## P4 Tl1 Y3 (space group No. 221)
DFT (PBEsol) results
calculated band-gap energy: 0.00 eV